{"compound": "breakdown of IrH(PF₃)₄* into IrH(PF₃)₃* and PF₃* on an Ir(111) surface carrying a preadsorbed O layer of 5.0 atoms per nm²", "system": "supercell area of 1.61 nm²", "method": "rev-vdW-DF2", "remark": "this method missed its lab check on clean surfaces' barriers; the saddle is mainly another motion than the bond's breaking", "energy barrier for the surface reaction from the adsorbed initial state [eV]": 0.88}
{"compound": "reaction MoH2(EtCp)2* → MoH2(cyclo[C(CHCH3)CHCHCHCH])(EtCp)* + H* on Mo(110) precovered with 9.1 NH per nm²", "system": "supercell area of 1.75 nm²", "method": "r2SCAN+rVV10//rev-vdW-DF2", "remark": "the same calculation in rev-vdW-DF2 missed its lab check on clean surfaces' barriers; the layer rearranges into a higher form than its reference, and a lower one may exist; an adsorbate's ring lies on the surface, and has nearly left its metal; the layer has a lower arrangement that the search missed", "energy barrier for the surface reaction from the adsorbed initial state [eV]": 0.53}